| crystal | space group | functional | result |
|---|---|---|---|
| Rb2NiCl5 | I4mm | r2SCAN+U+rVV10 | site moments (Ni) 1.13 μB |
| Eu2ZnN2 | I4/mmm | r2SCAN | site moments (Eu) 6.45 μB; site moments (N) -0.10 μB |
| MnSrGe3 | P6_3/mmc | r2SCAN | site moments (Sr) -0.03 μB; site moments (Mn) 3.12 μB; site moments (Ge) -0.09 μB |
| BeGdCsF6 | P2_1/m | r2SCAN | site moments (Gd) 6.88 μB |
| chromium(III) oxychloride | Pmmn | r2SCAN+U+rVV10 | site moments (Cr) 2.46 μB |
| NbTe2 | P63/mmc | r2SCAN+rVV10 | site moments (Nb) 0.63 μB |
| CeAl4 | I4/mmm | r2SCAN | site moments (Ce) 0.98 μB |
| Cs2CrH4F10 | P21/c | r2SCAN+U | site moments (Cr) 1.62 μB |
| UEuO3 | Pnma | r2SCAN+U | site moments (Eu) 6.65 μB; site moments (U) 1.73 μB |
| Co2TiSc3 | Cmcm | r2SCAN | site moments (Ti) 0.81 μB; site moments (Co) -0.57 μB |
| Rb5Te2Br2 | Cmce | r2SCAN+rVV10 | site moments (Te) 0.34 μB |
| CsCuRhBr6 | C2 | r2SCAN+rVV10 | site moments (Cu) 0.52 μB; site moments (Rh) 0.03 μB |
| Co5Ti | Cmmm | r2SCAN | site moments (Ti) -0.63 μB |
| Ca6P2N | P21/c | r2SCAN+rVV10 | site moments (P) 0.03 μB |
| OsZr6Cl15 | Im-3m | r2SCAN+rVV10 | site moments (Zr) 0.07 μB |
| PuRb6O6 | R-3 | r2SCAN+U | site moments (Pu) 2.23 μB; site moments (O) -0.10 μB |
| VTa4Te4 | Pbam | r2SCAN+rVV10 | site moments (V) 0.20 μB |
| CoAm2(SO4)2(TeO3)2 | P-1 | r2SCAN+U | site moments (Co) -2.61 μB; site moments (Am) 5.46 μB |
| AuCuF6 | R-3 | r2SCAN | site moments (Cu) 0.96 μB; site moments (Au) -0.72 μB |
| GaCo3Sc2 | P6_3/mmc | r2SCAN | site moments (Sc) -0.29 μB; site moments (Co) 1.67 μB |
| Co3Mg2CuO8 | R3m | r2SCAN+U | site moments (Cu) 0.73 μB; site moments (Co) 0.14 μB |
| Am2CuKS4 | Cmcm | r2SCAN | site moments (Cu) -0.15 μB; site moments (Am) 5.93 μB |
| Ni2Mg2Ca3As4 | P-3m1 | r2SCAN | site moments (Ni) 0.28 μB |
| Ti2Te3 | P-31c | r2SCAN+rVV10 | site moments (Te) -0.04 μB |
| HfNp3K3S8 | R-3m | r2SCAN+rVV10 | site moments (Np) 3.62 μB; site moments (Hf) 0.05 μB |
| NbCaO3 | R-3c | r2SCAN | site moments (Nb) 0.08 μB |
| Os3YRb2O12 | R-3m | r2SCAN | site moments (Os) 0.21 μB |
| Am2KF8 | C2/m | r2SCAN | site moments (Am) 5.01 μB |
| CsPbCo2Br8 | R-3 | r2SCAN+U+rVV10 | site moments (Pb) -0.08 μB; site moments (Co) 2.55 μB |
| ScYSb | P4/nmm | r2SCAN | site moments (Sc) 0.30 μB |
| Ti2N | P-3m1 | r2SCAN | site moments (Ti) 0.11 μB |
| Pt9NiV2 | P4/mmm | r2SCAN | site moments (Ni) 1.02 μB |